DFT results

* Mg4Pd5Ag (space group P4/mmm): r2SCAN meta-GGA formation energy per atom -0.61 eV per atom